First-principles data

Crystal & Space group & Case & lab value & Method & Result \\
\hline
F₂Mg & Fd3̄m & - & F2Mg (P42/mnm): refractive index 1.38 (approximate), size of the birefringence 0.012 (single crystal, green light, optically positive); F2Mg (rutile, P42/mnm): electronic permittivity 1.91 & GGA-PBEsol & lowest optical phonon frequency at Γ (imaginary shown as negative) 34.18 cm⁻¹; mean high-frequency relative permittivity 1.422; orientationally averaged refractive index in the long-wavelength limit 1.192; birefringence (ne − no) 0.000 \\
AlGa₃PSb₃ & Cm & - & - & GGA-PBEsol & lowest optical phonon frequency at Γ (imaginary shown as negative) 45.88 cm⁻¹ \\
Au3SeF2 & Immm & - & - & r²SCAN & lowest optical phonon frequency at Γ (imaginary shown as negative) -42.22 cm⁻¹ \\
CdCsNaSe₂ & I4̄m2 & - & - & GGA-PBEsol & lowest optical phonon frequency at Γ (imaginary shown as negative) 43.37 cm⁻¹ \\
Hg₃MgTe₅Zn & R3m & P = 1.5 GPa & - & r²SCAN & lowest optical phonon frequency at Γ (imaginary shown as negative) 15.19 cm⁻¹ \\
O₃Sc₂ & R3̄ & in the unit cell of In₂O₃ & unstrained O3Sc2 (Ia-3): electronic permittivity 4 (square of refractive index); unstrained O3Sc2 (cubic, Ia-3): refractive index 1.964 & r²SCAN & lowest optical phonon frequency at Γ (imaginary shown as negative) 165.9 cm⁻¹; mean high-frequency relative permittivity 4.162; orientationally averaged refractive index in the long-wavelength limit 2.040; birefringence (ne − no) -0.125 \\
PtRu & P4/mmm & shear strain of +2.25% between the [100] and [001] directions & - & PET-OMAD-S (machine-learned potential) & lowest optical phonon frequency at Γ (imaginary shown as negative) 157.4 cm⁻¹ \\
BaO₆Se₂Sr & R3̄ & uniaxial strain ∥ [11̄00]: +1.5%, transverse dimensions constant & - & GGA-PBEsol & lowest optical phonon frequency at Γ (imaginary shown as negative) 72.97 cm⁻¹; mean high-frequency relative permittivity 3.279; orientationally averaged refractive index in the long-wavelength limit 1.811 \\
CaF2-type Al₂Pt & - & under uniaxial strain of +1.2% in the [111] direction & - & HSE & lowest optical phonon frequency at Γ (imaginary shown as negative) 228.0 cm⁻¹ \\
HfS₂Te₂Zr & Cm & +2% (100) biaxial strain & - & r2SCAN+D3(BJ) & lowest optical phonon frequency at Γ (imaginary shown as negative) 60.19 cm⁻¹ \\
As₄BeMgSi₂ & I4̄ & - & - & GGA-PBEsol & lowest optical phonon frequency at Γ (imaginary shown as negative) 84.62 cm⁻¹ \\
normal spinel Al₂MgO₄ & - & under uniaxial strain of +1.2% in the [111] direction & unstrained Al2MgO4 (Fd-3m): electronic permittivity 2.95 (square of refractive index, labelled sodium D line); unstrained Al2MgO4 (spinel, Fd-3m): refractive index 1.715 (single crystal, at 589 nm, pale pink gem) & GGA-PBEsol & lowest optical phonon frequency at Γ (imaginary shown as negative) 249.6 cm⁻¹; mean high-frequency relative permittivity 3.123; orientationally averaged refractive index in the long-wavelength limit 1.767; birefringence (ne − no) 0.007 \\
LaLu3O4F4 & Imm2 & - & - & SevenNet-0 (machine-learned potential) & lowest optical phonon frequency at Γ (imaginary shown as negative) -54.42 cm⁻¹ \\
AuMg₄Pd₂Rh & R3̄m & uniaxial strain ∥ [0001]: +2%, transverse dimensions constant & - & r²SCAN & lowest optical phonon frequency at Γ (imaginary shown as negative) 76.61 cm⁻¹ \\
SrLa2TiO6 & C2/m & - & - & GGA-PBEsol & lowest optical phonon frequency at Γ (imaginary shown as negative) -51.67 cm⁻¹; mean high-frequency relative permittivity 5.149; orientationally averaged refractive index in the long-wavelength limit 2.269 \\
AlGa₃N₂P₂ & Cm & uniaxial strain ∥ [010]: +1.5%, transverse dimensions constant & - & GGA-PBEsol & lowest optical phonon frequency at Γ (imaginary shown as negative) 79.51 cm⁻¹ \\